Computed values

[r²SCAN] BaMgMoO5 (C2/m): formation energy = -2.73 eV atom⁻¹
[r²SCAN] MgPtMoO6 (P-1): formation energy = -1.81 eV atom⁻¹
[r²SCAN] Sr3Cu2O4 (P4/mmm): formation energy = -2.01 eV atom⁻¹
[r2SCAN+D4] Li2CdGe (Fm-3m): formation energy = -0.25 eV atom⁻¹
[r²SCAN] Sc2VON2 (P-3m1): formation energy = -2.33 eV atom⁻¹
[r²SCAN] Ca2LaYMg2Ta2O12 (P1): formation energy = -3.41 eV atom⁻¹
[r2SCAN+rVV10] Rh2O3 (Pbcn), spin-restricted: formation energy = -0.94 eV atom⁻¹; vs expt.: Rh2O3 (phase not stated): formation enthalpy -91.5 kcal/mol, or -0.794 eV/atom (298 K)
[r²SCAN] Fe6NiIr3 (R3m): formation energy = -0.13 eV atom⁻¹
[r2SCAN+rVV10] CuMgMnPtSe4 (R3m): formation energy = -0.70 eV atom⁻¹
[r2SCAN+rVV10] PdPS (Pbcn): formation energy = -0.51 eV atom⁻¹
[r²SCAN] Cu4MgO3 (Pm): formation energy = -1.05 eV atom⁻¹
[r²SCAN] YSi2 (R-3m): formation energy = -0.60 eV atom⁻¹